Compound, Case, Theory, Remark, Result
amorphous In-Zn-O with In:Zn = 2:1, "O atom (bonded to 4 In; 2.44 Å from the defect) at an O vacancy holding one H (charge +1; as H on metal; the missing O was bonded to 3 In and 1 Zn; nearest metals In at 2.1 Å, Zn at 2.4 Å, In at 2.6 Å, In at 2.7 Å and In at 3.0 Å)", r2SCAN meta-GGA, "not checked against measurements; a learned potential made the glass; includes a lasting rearrangement of the glass; without the cell's charged background, about 0.2 eV higher per unit of positive charge; with the core hole its sign may differ", initial-state O 1s binding-energy shift (relative to its element's mean in the defect-free film) 0.52 eV; initial-state O 1s binding-energy shift (relative to the same atom without the defect) 0.28 eV
a-InGaZnO (In:Ga:Zn = 1:2:1), "O atom (neighbours Ga at 1.82 Å (which has 4 O), Zn at 1.95 Å (3 O), Ga at 2.07 Å (6 O); 2.59 Å from the defect) at interstitial H (charge -1; as H on metal; nearest metals Ga at 1.6 Å, Zn at 2.2 Å, Zn at 2.6 Å, Ga at 3.1 Å and Ga at 3.2 Å)", r2SCAN meta-GGA, "not checked against measurements; a learned potential made the glass; usually not the lowest form at this charge; includes a lasting rearrangement of the glass; without the cell's charged background, about 0.2 eV higher per unit of positive charge; with the core hole its sign may differ", initial-state O 1s binding-energy shift (relative to its element's mean in the defect-free film) -0.42 eV; initial-state O 1s binding-energy shift (relative to the same atom without the defect) -1.23 eV
a-InGaZnO (In:Ga:Zn = 3:2:1), "O atom (bonded to 2 In and 1 Ga; 2.87 Å from the defect) at an O vacancy holding two H (charge 0; as two H on metals; the missing O was bonded to 2 In, 1 Ga and 1 Zn; nearest metals Zn at 1.7 Å, Ga at 2.0 Å, In at 2.8 Å, In at 2.8 Å and In at 3.2 Å)", r2SCAN meta-GGA, not checked against measurements; a learned potential made the glass; includes a lasting rearrangement of the glass; with the core hole its sign may differ, initial-state O 1s binding-energy shift (relative to its element's mean in the defect-free film) -0.07 eV; initial-state O 1s binding-energy shift (relative to the same atom without the defect) 0.01 eV
amorphous In-Ga-O with In:Ga = 2:1, "O atom (bonded to 2 In and 1 Ga; 2.72 Å from the defect) at an O vacancy with one H 2.8 Å away (charge -1; as H on metal; the missing O was bonded to 2 In and 2 Ga; the metals nearest to the vacant site are In at 1.8 Å, Ga at 1.9 Å, In at 2.2 Å, Ga at 2.5 Å and Ga at 3.6 Å)", r2SCAN meta-GGA, "not checked against measurements; a learned potential made the glass; metals trap two of the electrons, and in HSE06 such forms are almost never as stable as charge +1; includes a lasting rearrangement of the glass; without the cell's charged background, about 0.2 eV higher per unit of positive charge; with the core hole its sign may differ", initial-state O 1s binding-energy shift (relative to its element's mean in the defect-free film) -0.21 eV; initial-state O 1s binding-energy shift (relative to the same atom without the defect) -0.09 eV
amorphous In-Ga-Zn oxide (In:Ga:Zn = 2:3:1), "O atom (bonded to 3 Ga; 3.74 Å from the defect) at an O vacancy with one H 2.0 Å away (charge -1; as H on metal; the missing O was bonded to 1 In and 2 Ga; the metals nearest to the vacant site are In at 1.5 Å, Ga at 2.0 Å, Ga at 2.6 Å, Zn at 3.3 Å and Ga at 3.4 Å)", r2SCAN meta-GGA, "not checked against measurements; a learned potential made the glass; it may ionize in a larger cell; metals trap two of the electrons, and in HSE06 such forms are almost never as stable as charge +1; without the cell's charged background, about 0.2 eV higher per unit of positive charge; with the core hole its sign may differ", initial-state O 1s binding-energy shift (relative to its element's mean in the defect-free film) -0.88 eV; initial-state O 1s binding-energy shift (relative to the same atom without the defect) -0.05 eV
non-crystalline InGaZnO4, "O atom (bonded to 2 In and 2 Zn; 3.04 Å from the defect) at an O vacancy holding one H (charge -1; as H on metal; the missing O was bonded to 2 In and 2 Zn; nearest metals Zn at 1.8 Å, Zn at 2.0 Å, In at 2.1 Å, In at 2.6 Å and Zn at 3.8 Å)", r2SCAN meta-GGA, "not checked against measurements; a learned potential made the glass; it may ionize in a larger cell; metals trap two of the electrons, and in HSE06 such forms are almost never as stable as charge +1; without the cell's charged background, about 0.2 eV higher per unit of positive charge; with the core hole its sign may differ", initial-state O 1s binding-energy shift (relative to its element's mean in the defect-free film) -0.16 eV; initial-state O 1s binding-energy shift (relative to the same atom without the defect) 0.22 eV
amorphous In-Ga-O with In:Ga = 3:1, "O atom (bonded to 3 In and 1 Ga; 3.74 Å from the defect) at interstitial H (charge -1; as H on metal; nearest metals Ga at 1.6 Å, Ga at 2.9 Å, In at 2.9 Å, In at 3.0 Å and Ga at 3.2 Å)", r2SCAN meta-GGA, "not checked against measurements; a learned potential made the glass; usually not the lowest form at this charge; without the cell's charged background, about 0.2 eV higher per unit of positive charge; with the core hole its sign may differ", initial-state O 1s binding-energy shift (relative to its element's mean in the defect-free film) -0.13 eV; initial-state O 1s binding-energy shift (relative to the same atom without the defect) -0.06 eV
amorphous Ga-Zn-O with Ga:Zn = 2:1, "O atom (bonded to 3 Ga and 1 Zn; 2.58 Å from the defect) at an O vacancy holding one H (charge +1; as H on metal; the missing O was bonded to 3 Ga; nearest metals Ga at 1.7 Å, Ga at 2.1 Å, Ga at 3.0 Å, Ga at 3.0 Å and Zn at 3.1 Å)", r2SCAN meta-GGA, "not checked against measurements; a learned potential made the glass; without the cell's charged background, about 0.2 eV higher per unit of positive charge; with the core hole its sign may differ", initial-state O 1s binding-energy shift (relative to its element's mean in the defect-free film) 0.24 eV; initial-state O 1s binding-energy shift (relative to the same atom without the defect) 0.12 eV
amorphous In-Zn-O with In:Zn = 5:1, "O atom (bonded to 2 In and 2 Zn; 3.13 Å from the defect) at an O vacancy holding one H (charge +1; as H on metal; the missing O was bonded to 4 In; nearest metals In at 2.0 Å, In at 2.4 Å, In at 2.4 Å, In at 2.9 Å and In at 3.4 Å)", r2SCAN meta-GGA, "not checked against measurements; a learned potential made the glass; without the cell's charged background, about 0.2 eV higher per unit of positive charge; with the core hole its sign may differ", initial-state O 1s binding-energy shift (relative to its element's mean in the defect-free film) 0.12 eV; initial-state O 1s binding-energy shift (relative to the same atom without the defect) 0.10 eV
amorphous Ga-Zn-O with Ga:Zn = 1:1, "O atom (bonded to 2 Ga and 1 Zn; 2.85 Å from the defect) at an O vacancy holding one H (charge -1; as H on metal; the missing O was bonded to 2 Ga and 1 Zn; nearest metals Zn at 1.7 Å, Ga at 1.7 Å, Ga at 2.1 Å, Zn at 3.4 Å and Ga at 3.5 Å)", r2SCAN meta-GGA, "not checked against measurements; a learned potential made the glass; metals trap two of the electrons; without the cell's charged background, about 0.2 eV higher per unit of positive charge; with the core hole its sign may differ", initial-state O 1s binding-energy shift (relative to its element's mean in the defect-free film) 0.24 eV; initial-state O 1s binding-energy shift (relative to the same atom without the defect) -0.10 eV
amorphous Ga-Zn-O with Ga:Zn = 1:5, "O atom (bonded to 4 Zn; 3.32 Å from the defect) at an O vacancy (charge +2; the missing O was bonded to 5 Zn; nearest metals Zn at 2.3 Å, Zn at 2.3 Å, Zn at 2.4 Å, Zn at 2.6 Å and Zn at 2.7 Å)", r2SCAN meta-GGA, "not checked against measurements; a learned potential made the glass; includes a lasting rearrangement of the glass; without the cell's charged background, about 0.2 eV higher per unit of positive charge; with the core hole its sign may differ", initial-state O 1s binding-energy shift (relative to its element's mean in the defect-free film) 0.09 eV; initial-state O 1s binding-energy shift (relative to the same atom without the defect) -0.01 eV
amorphous In-Zn-O with In:Zn = 1:2, "O atom (neighbours Zn at 1.92 Å (which has 4 O), Zn at 2.13 Å (5 O), In at 2.19 Å (6 O), In at 2.24 Å (5 O)), undefected host, quenched structure no. 4", r2SCAN meta-GGA, not checked against measurements; a learned potential made the glass, initial-state O 1s binding-energy shift (relative to its element's mean in the defect-free film) 0.08 eV
amorphous Ga-Zn-O with Ga:Zn = 1:2, "O atom (bonded to 2 Ga and 1 Zn; 1.87 Å from the defect) at interstitial H (charge +1; as a hydroxyl; nearest metals Zn at 2.3 Å, Zn at 2.4 Å, Ga at 2.6 Å, Zn at 2.7 Å and Zn at 3.1 Å)", r2SCAN meta-GGA, "not checked against measurements; a learned potential made the glass; includes a lasting rearrangement of the glass; without the cell's charged background, about 0.2 eV higher per unit of positive charge; with the core hole its sign may differ", initial-state O 1s binding-energy shift (relative to its element's mean in the defect-free film) 0.54 eV; initial-state O 1s binding-energy shift (relative to the same atom without the defect) 0.28 eV
a-InGaZnO (In:Ga:Zn = 3:1:1), "O atom (neighbours Zn at 2.01 Å (which has 4 O), In at 2.12 Å (5 O), In at 2.15 Å (5 O), In at 2.18 Å (5 O)), undefected host, quenched structure no. 6", r2SCAN meta-GGA, not checked against measurements; a learned potential made the glass, initial-state O 1s binding-energy shift (relative to its element's mean in the defect-free film) 0.39 eV
a-InGaZnO (In:Ga:Zn = 2:1:1), "O atom (bonded to 3 In and 1 Ga; 3.71 Å from the defect) at interstitial H (charge -1; as H on metal; nearest metals In at 1.8 Å, Ga at 1.9 Å, Ga at 2.7 Å, Ga at 3.2 Å and In at 3.2 Å)", r2SCAN meta-GGA, "not checked against measurements; a learned potential made the glass; the structure isn't a minimum in HSE06; usually not the lowest form at this charge; includes a lasting rearrangement of the glass; without the cell's charged background, about 0.2 eV higher per unit of positive charge; with the core hole its sign may differ", initial-state O 1s binding-energy shift (relative to its element's mean in the defect-free film) 0.10 eV; initial-state O 1s binding-energy shift (relative to the same atom without the defect) -0.02 eV
amorphous In-Ga-Zn oxide (In:Ga:Zn = 2:1:3), "O atom (bonded to 2 In and 2 Zn; 2.98 Å from the defect) at an O vacancy (charge 0; the missing O was bonded to 2 In and 1 Zn; nearest metals In at 2.0 Å, Zn at 2.3 Å, In at 2.6 Å, Zn at 2.6 Å and In at 3.0 Å)", r2SCAN meta-GGA, not checked against measurements; a learned potential made the glass; it may ionize in a larger cell; with the core hole its sign may differ, initial-state O 1s binding-energy shift (relative to its element's mean in the defect-free film) 0.47 eV; initial-state O 1s binding-energy shift (relative to the same atom without the defect) 0.12 eV